Task: estimate the optB88-vdW//r²SCAN+rVV10 result for the reaction O-H* + Hf(NMe2)4 → O-Hf(NMe2)3* + HNMe2 (Hf(NMe2)4 = tetrakis(dimethylamido)hafnium) on aminated m-HfO₂(001) slab carrying bridge-bonded NH₂ (3.8 nm⁻²) and bridge-bonded OH (3.8 nm⁻²) (1.06 nm² cell) (remark: r2SCAN+rVV10 missed its lab check on barriers; a lower path may exist; crowded by its periodic images; the slab has a lower form).
Answer: activation barrier (from the adsorbed state) 0.22 eV and transition-state energy (relative to the separated reactants) -1.15 eV

Q: What does RPBE//r²SCAN+rVV10 give for the reaction F* + Hf(NMe2)4 → NMe2* + HfF(NMe2)3 (Hf(NMe2)4 = tetrakis(dimethylamido)hafnium) on (111) face of TiN with a complete fluorine adlayer in the bulk-continuation nitrogen sites (0.93 nm² cell) (remark: r2SCAN+rVV10 missed its lab check on barriers; crowded by its periodic images; the saddle may be that of another motion)?
A: The activation barrier (from the adsorbed state) is 2.61 eV and the transition-state energy (relative to the separated reactants) is 3.42 eV.